Computed values

Within rev-vdW-DF2, the band of the Hf-O stretch of O bonded to Hf and two Zr (one mode per cell) at the reacting site after the step O-H* + HfCl4 → O-HfCl3* + HCl on hydroxylated monoclinic ZrO2(-111) (bridging OH density 4.5 nm⁻²) (1.3 nm² cell) (remark: such values missed their lab check in r2SCAN+rVV10; the product may have lower forms) is found to have a harmonic vibrational wavenumber ν̃ of 632 1/cm.